With r²SCAN with a full core hole, we obtain for an O atom (neighbours Ga at 1.83 Å (which has 4 O), Ga at 1.88 Å (4 O), Ga at 1.92 Å (4 O); 2.42 Å from the defect) at an O vacancy (charge +2; the missing O was bonded to 3 Ga; nearest metals Ga at 2.2 Å, Ga at 2.6 Å, Ga at 2.9 Å, Ga at 3.1 Å and Ga at 3.1 Å) in amorphous indium gallium oxide with an atomic In:Ga ratio of 1:5 (remark: such values missed their lab check; a learned potential made the glass) an O K-edge XAS onset shift vs. the same atom in the defect-free structure of 0.22 eV and a defect-induced shift of the same atom's O K-edge absorption centroid of 0.00 eV.